surface dissociation step SiHCl* + * → SiH* + Cl* on Si/Ti-terminated Ti5Si3(0001) by optB88-vdW//rev-vdW-DF2 (remark: not checked against measurements; the program warned about an electronic state) -> reaction energy at infinite separation of the adsorbed species -1.07 eV
surface dissociation step Hf(NH)Cl2* + * → HfNCl2* + H* on Hf/N-terminated HfN(100) by RPBE//rev-vdW-DF2 (remark: this method puts whole depositions too far uphill) -> reaction energy at infinite separation of the adsorbed species -0.09 eV
NH2* decomposition into NH* and H* on rhodium (211) precovered with 9.4 NH nm⁻², simulation cell of 1.07 nm² in the surface plane by rev-vdW-DF2 (remark: not checked against measurements) -> reaction energy at infinite separation of the adsorbed species 0.86 eV
the reaction SiCl2OCH(CH3)2* → SiClOCH(CH3)2* + Cl* on Si/Ti-terminated C54-TiSi2(131) (axes a < b < c) by rev-vdW-DF2 (remark: not checked against measurements) -> reaction energy at infinite separation of the adsorbed species -0.86 eV
*CH3CH2OH → *CH2CH2OH + *H on PF3*-precovered Ir(111), 2.9 PF3* nm⁻², simulation cell of 1.03 nm² in the surface plane by r²SCAN+rVV10//rev-vdW-DF2 (remark: not checked against measurements) -> reaction energy at infinite separation of the adsorbed species -0.28 eV
RuCl2(CO)2* fragmentation step giving RuCl2(CO)* + CO* on a RuAl(110) slab with an Al/Ru mixed termination by RPBE//rev-vdW-DF2 (remark: this method puts whole depositions too far uphill) -> reaction energy at infinite separation of the adsorbed species -0.29 eV
reaction HI* → H* + I* on Ru(0001) precovered with 0.6 cymene per nm², 1.59 nm² cell, cymene: p-cymene by r²SCAN+rVV10//rev-vdW-DF2 (remark: not checked against measurements; an adsorbed state may be short-lived) -> reaction energy at infinite separation of the adsorbed species -2.37 eV
reaction Al(C2H5)* + H* → Al* + C2H6* on Al/Cu-terminated η2-CuAl(001) (axes b < c < a) by r²SCAN+rVV10//rev-vdW-DF2 (remark: this method puts whole depositions too far uphill) -> reaction energy at infinite separation of the adsorbed species -0.19 eV
clean InAs(110), etch step (*As)2(*AsCl)InCl → the surface without it + InCl(g) (InCl leaving; once the site has reacted with 1 Cl2), lateral cell area of 1.57 nm² by rev-vdW-DF2//r²SCAN+rVV10 (remark: not checked against measurements; it's only for a move to another site; other bonds change too) -> reaction energy with the adsorbed products as the final state 1.04 eV
non-crystalline Si3N4 with surface concentrations [NH2] = 4.3 nm⁻² and [NH] = 4.3 nm⁻², etch step (*N)2SiF2 + HF(g) + HF(g) → (*N)SiF3 + *NH + HF(g) (HF breaking the Si-N back bond, with a second HF as the proton's relay; once the site has reacted with 1 HF), attack on the 1.71 Å bond of the Si with pre-reaction bonds to F (1.59, 1.60 Å) and N (1.71, 1.73 Å), in a cell of 1.16 nm² by r²SCAN+rVV10 (remark: not checked against measurements; one patch of a glass that a learned potential made; one site of one small amorphous model; the surface is metastable, as it has a lower form) -> energy of the separated products relative to the separated reactants for the best site found -1.49 eV
H2O* → OH* + H* on Cp-precovered Mo(321) (2.4 Cp/nm²), simulation cell of 1.67 nm² in the surface plane by rev-vdW-DF2 (remark: not checked against measurements; the layer rearranges into a lower form than its reference; the layer has a lower arrangement that the search missed) -> reaction energy at infinite separation of the adsorbed species -1.70 eV
reaction Al(Me-amd)(C2H5)2* → Al(Me-amd)(C2H5)* + C2H5* on Al-terminated Ni2Al3(10-11), Me-amd: N,N'-dimethylacetamidinate by r²SCAN+rVV10//rev-vdW-DF2 (remark: this method puts whole depositions too far uphill) -> reaction energy at infinite separation of the adsorbed species -0.83 eV
the reaction Pt(PF3)* → Pt* + PF3* on Pt(111) by RPBE//rev-vdW-DF2 (remark: this method puts whole depositions too far uphill) -> reaction energy at infinite separation of the adsorbed species 0.52 eV
decomposition of SiHCl3* to SiHCl2* + Cl* over silicon-terminated tetragonal MoSi2(112) with preadsorbed oxygen (12.1 atoms/nm²), simulation cell of 1.24 nm² in the surface plane by RPBE//rev-vdW-DF2 (remark: not checked against measurements; the surface itself rearranges; the layer has a lower arrangement that the search missed; may include a further rebuilding of the surface) -> reaction energy at infinite separation of the adsorbed species 0.29 eV
Ge(001) 2×1 surface without co-adsorbates, reaction I* + H* → HI(g) (recombinative desorption) at neighbouring atoms of two dimers in one row (Ge-I and Ge-H), 2.56 nm² slab cell by RPBE//r²SCAN+rVV10 (remark: not checked against measurements) -> reaction energy with products at infinite separation 1.35 eV
α-cristobalite SiO2(101) with a single-silanol surface concentration of 4.9 × 10¹⁴ cm⁻², reaction O-Zr(NEtMe)3* + H2O + H2O → O-Zr(NEtMe)2(OH)* + HNEtMe + H2O (co-reactant's ligand exchange; following O-H* + Zr(NEtMe)4 → O-Zr(NEtMe)3* + HNEtMe; the grafted Zr is bonded to one O and one OH of the surface), periodic cell with a 1.63 nm² cross section by rev-vdW-DF2//r²SCAN+rVV10 (remark: not checked against measurements; other bonds change too) -> reaction energy after byproduct desorption, relative to the separated reactants -1.51 eV, ΔE_rxn from separated reactants to products still adsorbed on the surface -2.04 eV, product desorption energy, both gaseous products 0.53 eV
reaction acac* → CH3C(CH)O* + CH3CO* on Al-terminated NiAl(100), acac: acetylacetonate by rev-vdW-DF2 (remark: not checked against measurements) -> reaction energy at infinite separation of the adsorbed species -0.49 eV